Simulation summary

[r²SCAN] O vacancy with 2 added F atoms near the amorphous HfO2/amorphous SiO2 interface, 2.0 Å into the amorphous HfO2 from interface 1 (remark: one site in one model; a metastable level in HSE06; the glass itself may hold the carrier; involves a charge at which the stack's own anions bond to each other; the same calculation in HSE06 missed its lab check): transition level above valence band of amorphous HfO2 (+2/+1) = 0.49 eV
[TASK] substitutional aluminum (Al_Hf) near the interface in an amorphous HfO2-on-Al2O3 stack, both layers amorphous, 1.1 Å into the amorphous HfO2 from interface 2, at a site bonded to 6 O (remark: one site in one model; one charge is only metastable; the glass itself may hold the carrier; includes a wider rearrangement of the stack; involves a charge at which the stack's own anions bond to each other; not converged with the cell's size; the same calculation in HSE06 missed its lab check): transition level above valence band of amorphous HfO2 (+1/0) = -0.11 eV